tetragonal Ba2ZnGa7 [No. 115]
functional: r2SCAN
interband ε2 at 3 eV: 18
interband ε2 at 5 eV: 5.7

tetragonal Y2Ni4AgGe3 [No. 115]
functional: r2SCAN
interband ε2 at 3 eV: 8.2
interband ε2 at 5 eV: 7.1

tetragonal Ca2Ag2In [No. 127]
functional: r2SCAN
interband ε2 at 0.5 eV: 79
interband ε2 at 0.75 eV: 42
interband ε2 at 1 eV: 23
interband ε2 at 1.25 eV: 22
interband ε2 at 1.5 eV: 14
interband ε2 at 2 eV: 11

rhombohedral HfNb2Be9 [No. 166]
functional: r2SCAN
interband ε2 at 0.5 eV: 81
interband ε2 at 0.75 eV: 48
interband ε2 at 1 eV: 40
interband ε2 at 1.25 eV: 35
interband ε2 at 1.5 eV: 29
interband ε2 at 2 eV: 19

orthorhombic La3AlSe2 [No. 71]
functional: r²SCAN+rVV10
interband ε2 at 3 eV: 4.8
interband ε2 at 5 eV: 6.0

hexagonal YbCo6Ge6 [No. 191]
functional: r2SCAN
interband ε2 at 3 eV: 15
interband ε2 at 5 eV: 13

ErZnGa [P63/mmc]
functional: r2SCAN
interband ε2 at 0.5 eV: 134
interband ε2 at 0.75 eV: 36
interband ε2 at 1 eV: 17
interband ε2 at 1.25 eV: 20
interband ε2 at 1.5 eV: 23
interband ε2 at 2 eV: 13

monoclinic La2Co2Si [No. 15]
functional: r2SCAN
interband ε2 at 3 eV: 15
interband ε2 at 5 eV: 7.7

Y2RuSnC [P4/mmm]
functional: r2SCAN
interband ε2 at 3 eV: 11
interband ε2 at 5 eV: 7.5

rhombohedral Au2GaSb [No. 160]
functional: r2SCAN
interband ε2 at 0.5 eV: 37
interband ε2 at 0.75 eV: 45
interband ε2 at 1 eV: 51
interband ε2 at 1.25 eV: 54
interband ε2 at 1.5 eV: 50
interband ε2 at 2 eV: 23

cubic Ba2NpRuO6 [No. 225]
functional: r²SCAN+U
interband ε2 at 0.5 eV: 27
interband ε2 at 0.75 eV: 3.2
interband ε2 at 1 eV: 3.3
interband ε2 at 1.25 eV: 5.3
interband ε2 at 1.5 eV: 5.6
interband ε2 at 2 eV: 0.33

orthorhombic RhCuGa2 [No. 67]
functional: r2SCAN
interband ε2 at 0.5 eV: 8.1
interband ε2 at 0.75 eV: 17
interband ε2 at 1 eV: 22
interband ε2 at 1.25 eV: 31
interband ε2 at 1.5 eV: 33
interband ε2 at 2 eV: 27